First-principles data

Nb2TaV2Al (C2/m), shear strain of +4.5% between the [001] and [010] directions / r2SCAN / density of states within about 0.2 eV of the Fermi level 0.924 states/eV per atom / energy relative to the unstrained cell 7.257 meV/atom / shear stress 3.196 GPa
ZrNi2Si2 (I4/mmm), shear strain of +2.25% between the [100] and [001] directions / r2SCAN+rVV10 / density of states within about 0.2 eV of the Fermi level 0.547 states/eV per atom / energy relative to the unstrained cell 2.288 meV/atom / shear stress 2.415 GPa
Nb3Si2 (P4/mbm), biaxial ε∥ = -3%, (110) plane / HSE06 / density of states within about 0.2 eV of the Fermi level 0.468 states/eV per atom
BaNbS3 (Pm-3m) / HSE12s / density of states within about 0.2 eV of the Fermi level 0.231 states/eV per atom
W5Co (Cmmm), uniaxial [100] strain of -0.75% / HSE06 / density of states within about 0.2 eV of the Fermi level 0.376 states/eV per atom / spin polarisation near the Fermi level 17.99 % / largest spin moment on one atom 2.072 μB
Tl4SSe (C2/m), biaxial ε∥ = -1.6%, (010) plane / LDA / density of states within about 0.2 eV of the Fermi level 0.103 states/eV per atom
VPd3 (Pm-3m), +1% biaxial strain in the (001) plane, other dimensions held / PBEsol / density of states within about 0.2 eV of the Fermi level 1.197 states/eV per atom / spin polarisation near the Fermi level 88.22 % / largest spin moment on one atom 1.291 μB / energy relative to the unstrained cell 3.689 meV/atom / mean in-plane stress, positive in tension 4.433 GPa
Ba2RhZnSe6 (Fm-3m) / HSE06 (remark: doubtful) / density of states within about 0.2 eV of the Fermi level 0.397 states/eV per atom